Calculated properties

* amorphous Ga2O3, O atom (bonded to 3 Ga; 3.46 Å from the defect) (the lower in coupling of 2 such) at interstitial H (charge +1; as a hydroxyl; nearest metals Ga at 2.3 Å, Ga at 2.3 Å, Ga at 2.5 Å, Ga at 2.5 Å and Ga at 3.1 Å): DFT (r2SCAN) (remark: such values missed their lab check; a learned potential made the glass) electric quadrupole coupling constant C_Q of the O-17 nucleus 6.34 MHz, EFG asymmetry parameter η 0.23
* amorphous Ga-Zn mixed oxide with a molar Ga-to-Zn ratio of 1:1, O atom (bonded to 2 Ga and 1 Zn; 3.11 Å from the defect) at an O vacancy (charge 0; the missing O was bonded to 1 Ga and 2 Zn; nearest metals Ga at 1.5 Å, Zn at 1.8 Å, Zn at 2.1 Å, Ga at 2.8 Å and Ga at 3.3 Å): LAK on r²SCAN geometries (remark: such values missed their lab check; a learned potential made the glass) electric quadrupole coupling constant C_Q of the O-17 nucleus 4.69 MHz
* amorphous In-Ga-Zn oxide (In:Ga:Zn = 2:3:1), O atom (bonded to 2 In and 1 Ga; 3.34 Å from the defect) at interstitial H (charge -1; as H on metal; nearest metals Zn at 1.6 Å, Zn at 1.8 Å, In at 2.6 Å, Ga at 3.1 Å and Ga at 3.4 Å): DFT (r2SCAN) (remark: such values missed their lab check; a learned potential made the glass; usually not the lowest form at this charge; includes a lasting rearrangement of the glass) electric quadrupole coupling constant C_Q of the O-17 nucleus 5.86 MHz, EFG asymmetry parameter η 0.70
* non-crystalline In–Ga–Zn oxide with [In]:[Ga]:[Zn] = 1:1:2, O atom (bonded to 1 Ga and 2 Zn; 2.90 Å from the defect) at an O vacancy holding two H (charge 0; as two H on metals; the missing O was bonded to 1 Ga and 2 Zn; nearest metals Ga at 1.9 Å, Zn at 1.9 Å, Zn at 2.1 Å, Zn at 3.1 Å and Ga at 3.3 Å): HSE06 on r²SCAN geometries (remark: such values missed their lab check; a learned potential made the glass) electric quadrupole coupling constant C_Q of the O-17 nucleus 4.42 MHz
* amorphous In2O3, O atom (bonded to 4 In; 3.26 Å from the defect) at interstitial H (charge -1; as a hydroxyl; nearest metals In at 2.5 Å, In at 2.7 Å, In at 2.9 Å, In at 2.9 Å and In at 3.1 Å): DFT (r2SCAN) (remark: such values missed their lab check; a learned potential made the glass; the structure isn't a minimum in HSE06; it may ionize in a larger cell; metals trap two of the electrons, and in HSE06 such forms are almost never as stable as charge +1) electric quadrupole coupling constant C_Q of the O-17 nucleus -3.20 MHz, EFG asymmetry parameter η 0.76
* non-crystalline In–Ga–Zn oxide with [In]:[Ga]:[Zn] = 3:2:1, O atom (neighbours Ga at 1.80 Å (which has 4 O), In at 2.04 Å (5 O), In at 2.13 Å (4 O); 2.54 Å from the defect) at interstitial H (charge -1; as H on metal; nearest metals Zn at 1.8 Å, In at 1.9 Å, Ga at 2.6 Å, Ga at 3.0 Å and In at 3.0 Å): HSE06 on r²SCAN geometries (remark: such values missed their lab check; a learned potential made the glass; usually not the lowest form at this charge) electric quadrupole coupling constant C_Q of the O-17 nucleus 4.97 MHz, EFG asymmetry parameter η 0.38
* amorphous In-Zn mixed oxide with a molar In-to-Zn ratio of 5:1, O atom (bonded to 4 In at 2.15 to 2.33 Å), quenched sample no. 7, free of defects: LAK on r²SCAN geometries (remark: such values missed their lab check; a learned potential made the glass) electric quadrupole coupling constant C_Q of the O-17 nucleus -1.87 MHz
* amorphous In-Zn mixed oxide with a molar In-to-Zn ratio of 1:5, O atom (bonded to 4 Zn at 1.94 to 2.00 Å) (the highest in coupling of 3 such), quenched sample no. 3, free of defects: r²SCAN with semicore states (remark: such values missed their lab check; a learned potential made the glass) electric quadrupole coupling constant C_Q of the O-17 nucleus 2.85 MHz